Computed values

Compound, Symmetry, System, observed, Method, Remark, Workfunction [eV]
tetragonal Pt2Si (platinum silicide), "I4/mmm, tetragonal", "(2 1 1) facet, outer planes as cut: Pt/Pt/Si/Pt at depths of 0.0/0.8/1.3/1.7 Å, axes: 4.0 × 4.0 × 6.0 Å", Pt2Si (I4/mmm): work function 5.6 eV, rev-vdW-DF2, not checked against measurements, 5.51